* interstitial H near the interface of amorphous Al2O3 on SnO(001), distance 0.2 Å into SnO from interface 1, bonding: 1 O at q = +1, 1 Sn at q = -1: HISS (remark: one site in one model; shallow levels aren't counted) stable charge state across the SnO band gap 1 e